DFT results

When HfRh3In2 in Cmmm is calculated with a learned potential, on a structure that the potential relaxed and DFT didn't, the volume by a learned potential, on a structure that it relaxed and DFT didn't is 16.35 Å³ per atom, the formation energy by a learned potential, on a structure that it relaxed and DFT didn't is -0.751 eV per atom and the energy above rivals by a learned potential, on a structure that it relaxed and DFT didn't is 16 meV per atom. When Ta8AgAu in #123 is calculated with a learned potential, on a structure that the potential relaxed and DFT didn't, the volume by a learned potential, on a structure that it relaxed and DFT didn't is 17.73 Å³ per atom, the formation energy by a learned potential, on a structure that it relaxed and DFT didn't is 0.070 eV per atom and the energy above rivals by a learned potential, on a structure that it relaxed and DFT didn't is 120 meV per atom. When TiAl in R-3m is calculated with a learned potential, on a structure that the potential relaxed and DFT didn't, the volume by a learned potential, on a structure that it relaxed and DFT didn't is 16.14 Å³ per atom, the formation energy by a learned potential, on a structure that it relaxed and DFT didn't is -0.348 eV per atom and the energy above rivals by a learned potential, on a structure that it relaxed and DFT didn't is 50 meV per atom. When TiAl (P4/mmm) is measured, the formation enthalpy is -17.4 kcal/mol (298 K).